{"compound": "C2Cr2Sr", "space_group": "I4/mmm", "method": "r2SCAN+rVV10", "density of states within about 0.2 eV of the Fermi level [states/eV per atom]": 0.510, "spin polarisation near the Fermi level [%]": 26.68, "largest spin moment on one atom [μB]": 1.760}
{"compound": "CsKAs2O4", "space_group": "C2", "method": "TASK", "electron effective mass [m_e]": 1.42}
{"compound": "Ta3W2Zr", "space_group": "P4/mmm", "method": "DFT-r2SCAN", "remark": "without LO-TO splitting", "highest zone-center phonon [cm-1]": 185}
{"compound": "InS2Tl", "space_group": "R3m", "method": "MGGAC", "hole mass (harmonic mean over directions) [m_e]": 0.385}
{"compound": "BiAlF6", "space_group": "R-3", "system": "at 16 GPa", "method": "DFT-PBEsol", "remark": "without LO-TO splitting", "highest zone-center phonon [cm-1]": 643}
{"compound": "AsFeGa2S3", "space_group": "Cm", "method": "DFT-PBEsol", "remark": "not the ground state", "formation energy [eV/atom]": -0.32}
{"compound": "fluorite CdF2", "space_group": "Fm-3m", "system": "-1.5% uniaxial strain along [111]", "observed": "unstrained CdF2 (Fm-3m): density 6.33 g/cm³ (298 K); unstrained CdF2 (cubic, Fm-3m): a = 5.388 Å", "method": "DFT-r2SCAN", "lattice constant a [Å]": 5.399, "density [g/cm³]": 6.351, "mean distance to the nearest neighbour [Å]": 2.314, "shortest distance from Cd to its first shell of neighbours [Å]": 2.314, "longest distance from Cd to its first shell of neighbours [Å]": 2.346, "mean transverse strain [%]": 0.609}
{"compound": "Pt8Ni2ZnHg", "space_group": "I4/mmm", "method": "vdW-DF2", "volume [Å³/atom]": 16.8}